DFT results

compound & symmetry & experimental value & method & crystallographic density D$_{x}$ [g cm⁻³] \\
\hline
angelellite (Fe$_{4}$O$_{3}$(AsO$_{4}$)$_{2}$) & P$\bar{1}$ & density = 4.87 g/cm³ (angelellite) & r2SCAN+U & 4.78 \\
SmSI & Pmmn & SmSI (rhombohedral, R-3m): density = 5.28 g/cm³ (X-ray density) & DFT (PBE) & 4.18 \\